- Tl2USb2S6 (space group #2): r²SCAN+rVV10 first-neighbor distance r(Sb–S) 2.51 Å, first-neighbor distance r(U–S) 2.70 Å, first-neighbor distance r(Tl–S) 3.12 Å